Calculated properties

At the r2SCAN meta-GGA level, rhombohedral Rh$_2$PtSn$_4$ (R$\bar{3}$m, rhombohedral) shows a bulk modulus K of 131 GPa.
At the r2SCAN meta-GGA level, wolframite-type MnMoO4 (P2/c) shows a crystal density of 5.32 g/cm³, an E$_{hull}$ (compound itself excluded from the hull) of -58 meV atom⁻¹ and an energy of cohesion of 5.53 eV per atom. Experimentally, MnMoO4 (monoclinic, C2/m) has a density of 4.05 g/cm³ (298 K).
At the HSE06 hybrid DFT level, monoclinic CuAs$_2$O$_6$ (C2/m, monoclinic) shows a calculated band gap of 3.65 eV.
At the r2SCAN meta-GGA level, trisodium oxybromide antiperovskite shows a bulk modulus K of 36 GPa. Measurements on it find a bulk modulus of 58.6 GPa (cubic).
At the r2SCAN meta-GGA level, monoclinic distrontium silicate shows an elongation of the equilibrium crystal habit of 1.02, a flatness of the equilibrium crystal habit of 1.075, a Wulff area fraction of the main facet family of 19 %, a Wulff-averaged surface energy of 0.96 J/m^2, a formation energy of a 5 nm nanoparticle of -3.190 eV per atom and a sphericity of the equilibrium crystal shape of 0.94.
According to r2SCAN meta-GGA, monoclinic Ir$_8$As$_{23}$S (100) (Pm, monoclinic) (remark: may be polar) has a surface energy per unit area of 1.13 J/m^2.
At the r2SCAN+rVV10 level, rhombohedral BiMg$_2$FeO$_6$ (R3, rhombohedral) shows a magnetic moment of 0.00 μB/atom.
According to r2SCAN meta-GGA, rhombohedral SrCa$_4$O$_5$ (R$\bar{3}$m, rhombohedral) has a ΔE$_f$ of -3.15 eV per atom.
At the rev-vdW-DF2 level, Al2GeS (I-42d) shows a V/N of 22.2 Å³ per atom.
According to r2SCAN+D4, rhombohedral La$_2$N (R$\bar{3}$m, rhombohedral) has a ΔE$_f$ of -1.05 eV per atom.
At the r2SCAN meta-GGA level, the (100) surface of Pd2P2O7 (C2/c) shows a surface energy per unit area of 0.74 J/m^2.
According to r2SCAN+rVV10, $\mathrm{V_{S}}^{0}$ in triclinic Sb$_8$Se$_9$S$_3$ (P$\bar{1}$, triclinic) has a total magnetic moment change ΔM upon vacancy formation of 0.00 μ_B.
According to r2SCAN meta-GGA, tetragonal Cu$_2$PtGa (221) (P4/mmm, tetragonal) has a WF of 4.75 eV.
At the HSE06 hybrid DFT level, rhombohedral Mg$_3$ZnO$_4$ (R$\bar{3}$m, rhombohedral) shows a calculated min. direct gap of 5.26 eV.
According to r2SCAN meta-GGA, tetragonal Cu$_{16}$MnFe$_7$Sn$_8$Se$_{32}$ (I$\bar{4}$2m, tetragonal) has a bulk modulus K of 64 GPa.
At the r2SCAN meta-GGA level, monoclinic V$_9$Fe$_3$Ga$_4$ (100) (Pm, monoclinic) shows a surface energy per unit area of 2.24 J/m^2.
According to r2SCAN+rVV10, orthorhombic Ca$_4$NF$_5$ (Immm, orthorhombic) has a bulk modulus K of 76 GPa.
At the r2SCAN+rVV10 level, Ba2In2O5 (Ima2) (remark: or more) shows a hole effective mass in the heaviest direction of 50 m0.
According to r2SCAN meta-GGA, cubic Zr$_7$Se (Fm$\bar{3}$m, cubic) has a bulk modulus K of 91 GPa.
At the r2SCAN meta-GGA level, Ag16Hg8Ge7WS32 (P1) shows a shear modulus G of 14 GPa and a Young's modulus E of 40 GPa.
According to r2SCAN+rVV10, against HSE06's band edges, $\mathrm{P_{S}}$ in monoclinic HgCd$_2$S$_3$ (Cc, monoclinic) has a distance of the deepest charge transition level from the closer band edge of 0.58 eV, a donor ionisation energy (E$_C$ − E$_D$) of 0.95 eV, an acceptor level above the VBM of 0.58 eV, a classical barrier for nonradiative carrier capture of 1.83 eV and a peak position of the acceptor luminescence band of 1.10 eV.
At the the RPA on parting layers (on PBEsol's orbitals, with r2SCAN+rVV10's spacing and relaxation) level, rhombohedral Pb$_4$Sb$_2$Te$_2$S$_5$ (R$\bar{3}$m, rhombohedral) shows a RPA exfoliation energy of 12.8 meV/Å².
At the r2SCAN+rVV10 level, rhombohedral Tl$_2$PbCr$_2$O$_8$ (R$\bar{3}$m, rhombohedral) shows a m$_e$* of 1.81 m0.
According to r2SCAN meta-GGA, cubic ReTeSe (F$\bar{4}$3m, cubic) has a shear modulus G of 49 GPa and a Young's modulus E of 123 GPa.